First-principles data

In2Sn5 in Immm, (100) surface, 5.0 Å film / WC (remark: doubtful) / electronic DOS in a window of about ±0.2 eV centered on the Fermi energy: 0.644 states/eV per atom
Hf2CSb in R-3m / SOGGA / electronic DOS in a window of about ±0.2 eV centered on the Fermi energy: 0.516 states/eV per atom / mean Fermi speed: 5.205 10⁵ m/s